Computed values

CoFeTe4 (space group P2/m)
functional: r²SCAN+rVV10
total magnetic moment per atom: 0.00 Bohr magnetons per atom